* Si dangling bond with two Si and one O back bonds near the Si(001)/Al2O3 interface, 0.6 Å into the Si from interface 1, the upper (001) face of Si against Al2O3, total charge 0, reaction: among the atoms of Si-H + HCl, a step that breaks Si-H and O-H and forms Si-Cl, Al-O and H-H: HSE06 (remark: one path at one site in one model; a more direct path may be much lower; the products have a lower arrangement; not checked against measurements) E_a,rev 0.63 eV
* dinickel silicide (Pnma, orthorhombic), one S atom captured by the Si monovacancy: RPBE on rescaled r2SCAN geometries (remark: not checked against measurements; the small cell strains the interstitial, raising its energy) log10 of the vacancy-to-host-atom ratio at which half of the sulfur is trapped at 100 °C -54.0, log10 of the vacancy-to-host-atom ratio at which half of the sulfur is trapped at 400 °C -30.2, log10 of the vacancy-to-host-atom ratio at which half of the sulfur is trapped at 800 °C -19.1
* the reaction Ni(CH2CHCH2)(Cp)* → Ni(cyclo[CCHCHCHCH])(CH2CHCH2)* + H* on Si-terminated NiSi2(111) precovered with 2.6 N(CH3)2 per nm², 1.15 nm² cell: rev-vdW-DF2 (remark: this method missed its lab check on clean surfaces' barriers) forward activation barrier from the adsorbed reactant 1.14 eV, energy of the activated complex relative to the reactant in the gas phase -0.13 eV, E_TS(covered) − E_TS(clean), both relative to the gas phase 0.60 eV
* W replacing Zn near the interface of an amorphous HfO2 layer on amorphous InGaZn4O7, in the amorphous HfO2, 0.3 Å away from interface 1: r2SCAN (remark: one site in one model; one charge is only metastable; includes a wider rearrangement of the stack; the same calculation in HSE06 missed its lab check) (+4/+3) charge transition level above the VBM of amorphous InGaZn4O7 2.67 eV, (+3/+2) charge transition level above the VBM of amorphous InGaZn4O7 2.69 eV
* amorphous Al2O3 with 7.2 OH per nm², surface Al atom (bonded to 4 O, and to N of the adsorbate; 1.7 Å below the adsorbate-free surface's top heavy atom) beside intact adsorbed Zr(NEtMe)4, coverage 0.45 per nm²: HSE06 ΔSCF on r2SCAN+rVV10 geometries (remark: its lab check passed, but had no case like this; one small patch, and a learned potential made the glass; the surface is metastable, as it has a lower form; at best metastable, as a reacted form is lower; a bond of the surface opens) Al 2p3/2 CLS relative to the substrate component 0.37 eV
* amorphous InGaZnO_x (In/Ga/Zn molar ratio 2/1/1), O atom (bonded to 4 In at 2.14 to 2.38 Å), melt-quench model no. 8, without defects: HSE06 on r2SCAN geometries (remark: such values missed their lab check; a learned potential made the glass) ¹⁷O quadrupolar coupling constant C_Q 2.95 MHz
* bare InP(110) surface, band of the In-O stretch of O bonded to In and Mo (one mode per cell) at the reacting site after the step MoO2Cl2 → MoO2Cl* + Cl*, cell covering 1.5 square nanometres: r2SCAN+rVV10 (remark: the product may have lower forms) vibrational frequency in the harmonic approximation 329 cm^-1
* Co (Fm-3m), in tension along [110], other stresses relaxed: PBEsol transverse strain along [001] at 1% tensile strain -0.6 %, transverse strain along [001] at 2.5% tensile strain -1.5 %, transverse strain along [001] at 5% tensile strain -3.4 %
* Ru(0001) surface step HCOOH(a) → COOH(a) + H(a) (1.9 MeCp/nm² preadsorbed), 1.59 nm² of surface per periodic cell: harmonic transition-state theory on optB88-vdW//rev-vdW-DF2 (remark: the same calculation in rev-vdW-DF2 missed its lab check on clean surfaces' barriers) log₁₀ of the forward rate constant k_f (s⁻¹) at 200 °C 9.9, log₁₀ of the forward rate constant k_f (s⁻¹) at 300 °C 10.4, log₁₀ of the forward rate constant k_f (s⁻¹) at 400 °C 10.7, log₁₀(k_−1/s⁻¹), reverse step, per site with θ = 1 for each reacting adsorbate, T = 300 °C 2.7
* diamond-cubic germanium, nearest-neighbor S_Ge–Al_Ge pair, net magnetization 0 μB (q = +1), 1 μB (q = 0): HISS (remark: such values missed their lab check) E_em for electron capture at q = +1 (vertical, if radiative) 0.24 eV, vertical photoionization energy for electron emission from charge state 0 0.34 eV, vertical PL energy, valence band hole captured by the defect at q = 0 0.72 eV, vertical optical ionization energy, hole to the valence band, initial charge state +1 0.82 eV
* niobium diboride (P6/mmm, hexagonal), Os_i diffusion: RPBE on r2SCAN geometries (remark: not checked against measurements) migration barrier within the (001) plane 3.77 eV, upper bound on the migration barrier for three-dimensional diffusion 4.11 eV, formation energy of the highest transition state for Os migration, referenced to bulk Os 10.97 eV, energy cost of the true interstitial over the most stable form, where it replaces a host atom on its site 3.12 eV, interstitial migration energy E_m along a path that never takes a substitutional site 0.65 eV
* diamond(111), with one H on each top C atom, after adsorbing 6.8 HF per nm², simulation cell with a 0.88 nm² cross-section parallel to the surface: r2SCAN+rVV10 (remark: a rebuilt layer, which a real surface needn't reach; from a provisional projection) F-H ICOHP (avg.), added F attached to 1 H -8.93 eV, average F–H ICOBI of added F atoms coordinated to 1 H 0.61
* In-Zn-O in the amorphous phase (In:Zn at. ratio 2:1), O atom (bonded to 2 In and 2 Zn at 1.93 to 2.24 Å), melt-quench model no. 6, without defects: HSE06 on r2SCAN geometries (remark: such values missed their lab check; a learned potential made the glass) ¹⁷O quadrupolar coupling constant C_Q 3.93 MHz
* N on O's site near the interface of amorphous HfO2 on amorphous In2O3, 2.3 Å into the amorphous In2O3 from interface 1: HSE06 (remark: one site in one model; a metastable level; the glass itself may hold the carrier; includes a wider rearrangement of the stack; an unsure charge correction; its depth differs with its charge; this method missed its lab check) (+7/+6) charge transition level above the VBM of amorphous In2O3 1.26 eV
* near-interfacial germanium vacancy in a SiO2/Si0.75Ge0.25 heterostructure ((110) orientation, Si0.75Ge0.25 strained to match Si), 2.8 Å from interface 1 on the Si0.75Ge0.25 side, site with 4 Si neighbors: HISS (remark: one site in one model; the defect moves or rebonds away from this site; its rebonding leaves an atom further out short of a bond; not converged with the cell's size; the same calculation in HSE06 missed its lab check) trap energy E_T − E_V for the -1/-3 transition, with respect to the Si0.75Ge0.25 valence band 1.09 eV
* rutile stannic oxide, nearest-neighbor Al_Sn–Al_Sn pair, charge -1, spin 1/2, about Cs symmetry, nucleus: Sn with 6 O at 2.05 to 2.10 Å, 4.69 Å from the atom with the most spin, mean of 2 alike: HSE06 ∫(ρ↑ − ρ↓) dV over the atom's Voronoi cell 0.000 electrons, atomic d spin population ρ_d (PAW sphere) 0.001 electrons